Simulation summary

Ca3Al2Se6 (R3) by PET-OMAD-S (machine-learned potential) => formation energy -1.32 eV/atom
MnRuBi4 (P2/m) by HSE06 (remark: not the ground state; doubtful: it includes the strain energy of another functional's geometry) => formation energy 0.11 eV/atom
Cd2S5SeZn4 (R3m, rhombohedral) by vdW-DF3-opt1 => formation energy -0.77 eV/atom
Na2PRb (Pmmn, orthorhombic) by AM05 => formation energy -0.23 eV/atom
MoV2S6 (R-3) by LDA (remark: doubtful: it includes the strain energy of another functional's geometry) => formation energy -0.94 eV/atom
In4AlAs5 (I-4m2) by PET-OMAD-S (machine-learned potential) => formation energy -0.24 eV/atom
Al2Cu2YZr (P-6m2, hexagonal) by SOGGA11 => formation energy -0.46 eV/atom
Sn5PbSi4Ge2 (P1) by r²SCAN => formation energy 0.13 eV/atom
ordered Pd3In1.5Ga0.5Tl (Cmmm, orthorhombic) by SevenNet-l3i5 (machine-learned potential) => formation energy -0.38 eV/atom
CHf3N2 (I4/mmm, tetragonal) by LAK (remark: doubtful: it includes the strain energy of another functional's geometry) => formation energy -1.63 eV/atom
MgO6Ra2Se (Fm-3m, cubic) by PBEsol => formation energy -2.02 eV/atom
GaMgZn (I4mm, tetragonal) by HSE06 (remark: doubtful: it includes the strain energy of another functional's geometry) => formation energy -0.01 eV/atom